gas-phase formation of ScCl2I and AlClI2 from ScCl3 and AlI3 via ligand exchange
functional: collision-limit rate theory on CCSD(T)//ωB97X-D3(BJ)
remark: not checked against measurements; no saddle was found, and the real rate may be far lower; one step's saddle wasn't found in DFT; the pair may be trapped as a complex
log10 k_∞ at 100 °C (upper limit, k_∞ in cm³ molecule⁻¹ s⁻¹): -9.7
log10 k_∞ at 200 °C (upper limit, k_∞ in cm³ molecule⁻¹ s⁻¹): -9.7
log10 k_∞ at 300 °C (upper limit, k_∞ in cm³ molecule⁻¹ s⁻¹): -9.6
log10 k_∞ at 400 °C (upper limit, k_∞ in cm³ molecule⁻¹ s⁻¹): -9.6

W (110), bare, reaction Ru(EtCp)(NC4H4) → C11H12NRu* + H* (by C-H scission; Ru(EtCp)(NC4H4) = (ethylcyclopentadienyl)(pyrrolyl)ruthenium), 1.13 nm² slab cell, gas phase at 10 Pa
functional: transition-state theory on optB88-vdW//r²SCAN+rVV10
remark: r2SCAN+rVV10 missed its lab check on sticking probabilities; with estimated vibrations
lg(k_rev/s⁻¹), T = 250 °C: 5.8
lg of the reactive collision probability at the surface at 250 °C: 0.0

Ru (0001), bare, reaction Hf(NMe2)4 → C8H23HfN4* + H* (by C-H scission; Hf(NMe2)4 = tetrakis(dimethylamido)hafnium) at a full inhibitor layer of HCOOH (bound by HCOOH → CHO2* + ½ H2; 7.6 per nm²), 1.57 nm² slab cell, gas phase at 10 Pa
functional: transition-state theory on r²SCAN+rVV10
remark: not checked against measurements; the inhibitors move aside, over an unknown barrier; with estimated vibrations
Arrhenius activation energy referenced to the adsorbed state at 250 °C: 0.89 eV
log10(ν / s⁻¹) of the reaction out of the adsorbed state at 250 °C: 8.6
log k (base 10, k in s⁻¹) for the surface reaction from the adsorbed state at 250 °C: 0.0
lg(k_rev/s⁻¹), T = 250 °C: 5.6
lg of the reactive collision probability at the surface at 250 °C: -10.7

amorphous ternary oxide containing indium and gallium in a mole ratio of 1 to 5, Ga atom (bonded to 4 O at 1.78 to 1.89 Å), non-defective cell, melt-quench realization 2
functional: r²SCAN with semicore states
remark: such values missed their lab check; a learned potential made the glass
⁷¹Ga NMR quadrupolar coupling parameter C_Q: 14.3 MHz

Si(111) with a monolayer of H (one on each outermost Si atom), etch step (*Si)3Si• + Cl2(g) → (*Si)3SiCl + Cl(g) (the dangling bond taking Cl from Cl2), 1.15 nm² surface cell
functional: HSE06-D3(BJ)//r²SCAN+rVV10
remark: not checked against measurements; other bonds change too; without the halogen atom's spin-orbit coupling
overall reaction energy (isolated reactants to isolated products): -1.67 eV
reaction energy from separated reactants to adsorbed products: -3.22 eV

O interstitial in amorphous In-Ga-Zn-O (In:Ga:Zn = 4:1:1), at a site where it rests at charge 0 as a peroxide ion, with O bonded to In at 2.12 Å, Ga at 2.18 Å, and O bonded to Zn at 1.97 Å, In at 2.12 Å
functional: HSE06 (relaxed in HSE06)
remark: a learned potential made the glass; not checked against measurements, and a related check on crystals missed; the RPA puts such levels lower in energy; one site in one model; includes a lasting rearrangement of the glass; the glass itself moved as HSE06 relaxed it
E_CBM - E(2−/0): 1.19 eV

beta-Si3N4 in P6_3/m, V_Si-O_i, charge -3, spin 1/2, about Cs symmetry, nucleus: Si with 4 N at 1.72 to 1.74 Å, 4.1 Å from the atom with the most spin, mean of 2 alike
functional: PBEsol on HSE06 geometries
remark: the isotropic part lacks core polarization
isotropic hyperfine interaction with the ²⁹Si nucleus: -2.26 MHz
anisotropic ²⁹Si hyperfine constant b (A∥ = a + 2b): -0.42 MHz

the reaction CH3NHCH2* → CH3NHCH* + H* on Ni(111)
functional: harmonic transition-state theory on r²SCAN+rVV10//rev-vdW-DF2
remark: the same calculation in rev-vdW-DF2 missed its lab check on barriers
log10 k_fwd (s⁻¹) at 200 °C: 7.7
log10 k_fwd (s⁻¹) at 300 °C: 8.6
log10 k_fwd (s⁻¹) at 400 °C: 9.2
log10 of the reverse rate constant in s⁻¹ at 300 °C, per site at unit coverages: 8.0

N on the O sublattice at the 180° domain boundary on (100) in polar orthorhombic HfO2 (Pca2_1, No. 29), with the tetragonal pattern reversed and the polar layers in register, charge -1, defect at (0.25, 0.75, 0.25) of the non-polar parent's cell, 3-fold O site, one defect per 51 Å² of wall, wall moving with oxygen crossing the cation plane
functional: r²SCAN on r²SCAN+rVV10 geometries
remark: not checked against measurements
total barrier to moving the same area of domain wall with no defect present: 0.090 eV

dissociative ionization of gas-phase InH2Br by electron impact to give InH2⁺ + Br + 2e⁻
functional: CCSD(T)//ωB97X-D3(BJ)
remark: not checked against measurements
thermodynamic energy threshold E_thr at 0 K: 10.34 eV

amorphous ternary oxide containing indium and zinc in a mole ratio of 1 to 1, Zn atom (bonded to 4 O; 3.50 Å from the defect) at an O vacancy (charge 0; the missing O was bonded to 3 In; nearest metals In at 1.8 Å, In at 1.9 Å, In at 2.7 Å, Zn at 3.0 Å and Zn at 3.3 Å)
functional: HSE06 on r²SCAN geometries
remark: such values missed their lab check; a learned potential made the glass
electric quadrupole interaction constant C_Q(⁶⁷Zn): 28.7 MHz

In-Ga-Zn oxide (amorphous, 1:1:4 metal atomic ratio), O atom (bonded to 1 In, 1 Ga and 1 Zn; 3.46 Å from the defect) at interstitial H (charge -1; as H on metal; nearest metals In at 1.8 Å, In at 2.0 Å, Zn at 3.0 Å, Zn at 3.0 Å and Zn at 3.2 Å)
functional: r²SCAN
remark: such values missed their lab check; a learned potential made the glass; usually not the lowest form at this charge; includes a lasting rearrangement of the glass
¹⁷O quadrupole coupling constant (C_Q): 4.87 MHz
EFG asymmetry parameter η: 0.64

trimethyl(pyrrolidino)silane adsorbed on bare monoclinic WO3(001), adsorbed without dissociation, 0.92/nm²
functional: r²SCAN+rVV10
remark: the gap nearly closes, so it's sensitive to the cell and method; at best metastable, as a reacted form is lower in r2SCAN+rVV10
nonlocal correlation contribution to the adsorption energy (dispersion): -0.54 eV

wurtzite AlN in P63mc, interstitial Al, in its lowest form at each charge
functional: DD-r²SCAN
remark: not checked against measurements
E(0/+) - E_VBM: 5.62 eV
pressure coefficient of the (+1/0) transition level relative to the valence band maximum: 11 meV/GPa
pressure coefficient of the (+1/0) transition level relative to the conduction band, as depth below the CBM: 33 meV/GPa

Ir in Fm-3m, suspended (111)-oriented film, 1.78 nm in thickness,, 8 layers of atoms, upper face decorated with ordered fluorine adatoms at an areal density of 7.8 nm⁻²
functional: PBEsol + non-self-consistent spin-orbit coupling on rescaled r²SCAN geometries
N(E_F) per atom of the conductor: 0.947 states/(eV atom)

amorphous Ta2O5 film surface with an areal OH density of 4.7/nm², reaction [C2H5O]* + Ru(EtCp)2 → EtCp* + [C2H5O]Ru(EtCp) (Ru(EtCp)2 = bis(ethylcyclopentadienyl)ruthenium) at a full inhibitor layer of ethanol (bound by EtOH + OH* → C2H5O* + H2O; 4.7 per nm²), 1.27 nm² supercell
functional: r²SCAN+rVV10
remark: not checked against measurements; one patch of a glass that a learned potential made; the separated products may be too high; the slab has a lower form
overall reaction energy, separated reactants to separated products: 2.62 eV